Computed values

1. Hf5Nb3CN7 (space group Pm): r²SCAN+SOC density of states within about 0.4 eV of the Fermi energy 0.367 states/eV per atom
2. MoN (space group Pm-3m), F substituting for N, 1 in 12: rev-vdW-DF2 density of states within about 0.4 eV of the Fermi energy 0.412 states/eV per atom
3. MnAu9Ag2 (space group P4/mmm), neutral antisite manganese on the gold sublattice (site 3 of 4), 24-atom cell: PBEsol (remark: not the ground state) density of states within about 0.4 eV of the Fermi energy 0.347 states/eV per atom, spin polarization ratio near the Fermi energy -16.33 %, net spin magnetic moment per cell 12.86 μ_B, highest spin magnetic moment among all atomic sites 4.142 μ_B
4. SrNiAl2 (space group R3m), Ag substituting for Ni, 7.69% Ag: r2SCAN density of states within about 0.4 eV of the Fermi energy 0.536 states/eV per atom
5. epsilon-Fe5Al8, thallium-on-aluminum substitution (12-fold site), 1 in 16: r2SCAN density of states within about 0.4 eV of the Fermi energy 0.384 states/eV per atom, spin polarization ratio near the Fermi energy -32.05 %, net spin magnetic moment per cell 17.16 μ_B, highest spin magnetic moment among all atomic sites 2.266 μ_B
6. Pd2Ge (space group P31m), lead-on-germanium substitution (site 1 of 2), 1 in 9: r2SCAN density of states within about 0.4 eV of the Fermi energy 0.231 states/eV per atom
7. V3N2 (space group R-3c), neutral nitrogen vacancy, 40-atom cell: BEEF-vdW density of states within about 0.4 eV of the Fermi energy 0.701 states/eV per atom
8. NiPt7Cu (space group Imm2): SOGGA density of states within about 0.4 eV of the Fermi energy 1.524 states/eV per atom
9. NbNiSn (space group P63/mmc), indium-on-tin substitution, 1 in 12: PBEsol density of states within about 0.4 eV of the Fermi energy 0.860 states/eV per atom
10. Rh7Ni2 (space group P-31m), cobalt-on-nickel substitution, 1 in 6: r²SCAN+rVV10 density of states within about 0.4 eV of the Fermi energy 1.287 states/eV per atom, spin polarization ratio near the Fermi energy -0.38 %, net spin magnetic moment per cell 13.93 μ_B, highest spin magnetic moment among all atomic sites 2.231 μ_B
11. Cu2InSb (space group Pmc21): r2SCAN (remark: doubtful: it relaxed to a cell whose proportions differ from the given one's by over 8%) density of states within about 0.4 eV of the Fermi energy 0.313 states/eV per atom, Hill shear modulus 15.37 GPa, aggregate Young's modulus Y (VRH) 42.57 GPa, largest normal-mode wavenumber at the simulation cell's Brillouin-zone center 210.8 1/cm, Poisson's ratio from the Hill-averaged bulk and shear moduli 0.385, polycrystalline longitudinal sound velocity 3.229 km s⁻¹
12. ZrNi5As (space group P4/mmm), gallium-on-arsenic substitution, 1 in 4: MS0 density of states within about 0.4 eV of the Fermi energy 0.387 states/eV per atom
13. FePt3Ni2 (space group Cmmm), neutral Ni-on-Fe antisite, 36-atom cell: r2SCAN density of states within about 0.4 eV of the Fermi energy 0.786 states/eV per atom, spin polarization ratio near the Fermi energy -57.16 %, net spin magnetic moment per cell 35.57 μ_B, highest spin magnetic moment among all atomic sites 3.440 μ_B
14. HfCoSi (space group P4/nmm), neutral antisite silicon on the cobalt sublattice, 24-atom cell: PBEsol density of states within about 0.4 eV of the Fermi energy 0.572 states/eV per atom
15. CsCl-type MnPd, bismuth-on-manganese substitution, 1 in 16: r2SCAN density of states within about 0.4 eV of the Fermi energy 0.473 states/eV per atom, spin polarization ratio near the Fermi energy -2.00 %, net spin magnetic moment per cell 3.98 μ_B, highest spin magnetic moment among all atomic sites 4.318 μ_B
16. FeZnO3 (space group R-3), gallium-on-zinc substitution, 1 in 8: r2SCAN (remark: doubtful: the cells may differ in a second way, such as a distortion that only some of them made, so their differences needn't come from the stated change) density of states within about 0.4 eV of the Fermi energy 0.230 states/eV per atom
17. Ag2SnSbTe4 (space group P2/m), neutral antisite silver on the antimony sublattice, 32-atom cell: PBEsol density of states within about 0.4 eV of the Fermi energy 0.402 states/eV per atom
18. Zr2Ti5NiSi8 (space group Pm), neutral Zr vacancy (5-fold site), 32-atom cell: HSE06 density of states within about 0.4 eV of the Fermi energy 0.411 states/eV per atom
19. Ti8SiC3 (space group R-3m): r2SCAN density of states within about 0.4 eV of the Fermi energy 0.654 states/eV per atom
20. SrCaHfBiO6 (space group Cm): optPBE-vdW (remark: doubtful: the average over energy may be far from the value at the Fermi level itself, and can even change the other way) density of states within about 0.4 eV of the Fermi energy 0.216 states/eV per atom
21. ZrRh3Zn2 (space group P-3m1), neutral antisite rhodium on the zinc sublattice (site 3 of 3), 36-atom cell: LDA density of states within about 0.4 eV of the Fermi energy 0.487 states/eV per atom
22. Fe3Pt2Ni7 (space group P-4m2), Co substituting for Fe (next to 8 Ni and 4 Pt), 16.7% Co: r2SCAN density of states within about 0.4 eV of the Fermi energy 0.703 states/eV per atom, spin polarization ratio near the Fermi energy -60.26 %, net spin magnetic moment per cell 30.17 μ_B, highest spin magnetic moment among all atomic sites 3.334 μ_B
23. Ba2YPdO6 (space group Fm-3m), scandium-on-yttrium substitution, 1 in 4: r2SCAN density of states within about 0.4 eV of the Fermi energy 0.760 states/eV per atom
24. hafnium tritelluride (HfTe3) (space group P21/m), titanium-on-hafnium substitution, 1 in 8: rVV10 density of states within about 0.4 eV of the Fermi energy 0.360 states/eV per atom
25. VMoN2 (space group P-6m2), Sb substituting for V, 1 in 9: HSE06 density of states within about 0.4 eV of the Fermi energy 0.349 states/eV per atom
26. Ti3Sn (space group Pm-3m), bismuth-on-titanium substitution, 1 in 24: HSE12 density of states within about 0.4 eV of the Fermi energy 0.718 states/eV per atom
27. YNbSn (space group P4/nmm), neutral yttrium self-interstitial, 24-atom cell: r2SCAN density of states within about 0.4 eV of the Fermi energy 0.642 states/eV per atom
28. Ti9In3O2 (space group P-3m1), zirconium-on-titanium substitution (13-fold site), 1 in 18: mBEEF density of states within about 0.4 eV of the Fermi energy 0.949 states/eV per atom
29. BaFe4Sb12 (space group Im-3): r2SCAN density of states within about 0.4 eV of the Fermi energy 0.420 states/eV per atom, spin polarization ratio near the Fermi energy -86.96 %, highest spin magnetic moment among all atomic sites 0.838 μ_B
30. Hf3Ge2 (space group P4/mbm), tungsten-on-hafnium substitution (6-fold site), 1 in 18: r²SCAN+SOC density of states within about 0.4 eV of the Fermi energy 0.558 states/eV per atom
31. Sr3ScTa2O9 (space group P-3m1), neutral antisite scandium on the strontium sublattice (site 2 of 2), 30-atom cell: r2SCAN density of states within about 0.4 eV of the Fermi energy 0.174 states/eV per atom
32. ZrCo4Cu (space group F-43m), palladium-on-copper substitution, 1 in 4: PBEsol density of states within about 0.4 eV of the Fermi energy 1.231 states/eV per atom, spin polarization ratio near the Fermi energy -59.44 %, net spin magnetic moment per cell 18.39 μ_B, highest spin magnetic moment among all atomic sites 1.275 μ_B